Simulation summary

Calculations on the band of the symmetric C-H stretch of CH3 bonded to N (2 modes per cell) at the reacting site after the step SiMe3(NMe2) → SiMe3* + NMe2* on Ga2O3(010) (β phase, clean surface) (1.4 nm² cell) with GGA-PBEsol (remark: not checked against measurements; the product may have lower forms) yield an integrated IR absorption intensity per cell, polarised along the surface normal of 55 km/mol.